With HSE06 hybrid DFT, we obtain for N_i near the a-HfO₂/a-InGaZn₄O₇ interface (0.6 Å into the amorphous HfO2 from interface 2, bonded to 3 O at charge +5, bonded to 1 Hf + 1 In + 1 O + 1 Zn at charge -1) (remark: one site in one model; includes a wider rearrangement of the stack; not converged with the cell's size; its depth differs with its charge; this method missed its lab check) a transition level above valence band of amorphous InGaZn4O7 (+5/+4) of 1.22 eV, a transition level below conduction band of amorphous InGaZn4O7 (+5/+4) of 1.25 eV, a transition level above valence band of amorphous HfO2 (+5/+4) of 1.22 eV, a transition level below conduction band of amorphous HfO2 (+5/+4) of 4.33 eV, a transition level above valence band of amorphous InGaZn4O7 (+4/+3) of 1.46 eV and a transition level below conduction band of amorphous InGaZn4O7 (+4/+3) of 1.01 eV.